Calculated properties

With LDA, we obtain for monoclinic Al2GaScN4 in Pm (+1.6% isotropic strain within the (001) plane) an average volume per atom of 12 Å³/atom.